DFT results

Calculations on Zr2Ta3C5 in C2/m (+2.25% biaxial strain in the (001) plane) with GGA-PBEsol yield an average DOS within approximately ±0.2 eV of the Fermi level of 0.299 states/eV per atom, a ΔE vs. the undeformed cell of 22.64 meV atom⁻¹ and a half-trace of the in-plane stress tensor (compression negative) of 13.45 GPa.
With RPBE, we obtain for Au4GaPb in R3 (at 6 GPa) an average DOS within approximately ±0.2 eV of the Fermi level of 0.315 states/eV per atom.
With GGA-PBEsol, we obtain for Mn3Co3In2N2 in Pmmm an average DOS within approximately ±0.2 eV of the Fermi level of 0.985 states/eV per atom, a spin polarisation near the Fermi level of -21.31 % and a maximum local spin moment of 1.422 μB.
Calculations on GeScGaS4 in R3m (in the GeScSbS4 lattice) with DFT-LDA yield an average DOS within approximately ±0.2 eV of the Fermi level of 0.246 states/eV per atom.
With GGA-PBE, we obtain for RuCoSi2 in P21 an average DOS within approximately ±0.2 eV of the Fermi level of 0.562 states/eV per atom, a spin polarisation near the Fermi level of -12.03 % and a maximum local spin moment of 0.564 μB.
Calculations on B2 TiCo in Pm-3m with r²SCAN yield an average DOS within approximately ±0.2 eV of the Fermi level of 0.592 states/eV per atom, a mean Fermi speed of 4.213 10⁵ m/s, a spin polarisation near the Fermi level of 66.39 % and a maximum local spin moment of 1.362 μB.
With GGA-PBEsol, we obtain for SnSi4C3Ge2 in P3m1 an average DOS within approximately ±0.2 eV of the Fermi level of 0.142 states/eV per atom.
Calculations on Li2La in Fd-3m with GGA-PBEsol yield an average DOS within approximately ±0.2 eV of the Fermi level of 1.383 states/eV per atom.
Calculations on Fe2PdNi in P4/mmm (biaxially strained by +3% in the (001) plane) with revTPSS yield an average DOS within approximately ±0.2 eV of the Fermi level of 0.668 states/eV per atom, a mean Fermi speed of 4.591 10⁵ m/s, a spin polarisation near the Fermi level of -56.07 % and a maximum local spin moment of 2.843 μB.
Calculations on MnCo4Ni3 in P-4m2 (biaxially strained by +1.6% in the (100) plane) with r²SCAN yield an average DOS within approximately ±0.2 eV of the Fermi level of 0.757 states/eV per atom, a spin polarisation near the Fermi level of -58.14 % and a maximum local spin moment of 3.325 μB.
With r²SCAN, we obtain for Ti2CN in Pmm2 an average DOS within approximately ±0.2 eV of the Fermi level of 0.638 states/eV per atom and a mean Fermi speed of 2.537 10⁵ m/s.
With PBEsol+D3(BJ), we obtain for AlSbP2Br2 in P2/m (at 4 GPa) an average DOS within approximately ±0.2 eV of the Fermi level of 0.232 states/eV per atom.
Calculations on In2GaNAs2 in P3m1 with GGA-PBEsol yield an average DOS within approximately ±0.2 eV of the Fermi level of 0.158 states/eV per atom.
Calculations on MgAg2In in Fm-3m (-4.5% uniaxial strain along [111]) with DFT-LDA (remark: doubtful: the k-mesh, or the interpolation on it, may be too coarse) yield an average DOS within approximately ±0.2 eV of the Fermi level of 0.221 states/eV per atom and a mean Fermi speed of 13.19 10⁵ m/s.
With GGA-PBEsol, we obtain for Fe7Ni in P-6m2 (-3% uniaxial strain along [0001]) an average DOS within approximately ±0.2 eV of the Fermi level of 1.235 states/eV per atom, a spin polarisation near the Fermi level of -5.24 %, a maximum local spin moment of 0.608 μB, a ΔE vs. the undeformed cell of 13.89 meV atom⁻¹ and a tension-positive uniaxial stress of -15.17 GPa.
Calculations on B20 NiSi in P213 (uniaxial strain ε = -1% along [001]) with GGA-PBEsol yield an average DOS within approximately ±0.2 eV of the Fermi level of 0.330 states/eV per atom, a ΔE vs. the undeformed cell of 0.327 meV atom⁻¹ and a tension-positive uniaxial stress of -0.973 GPa.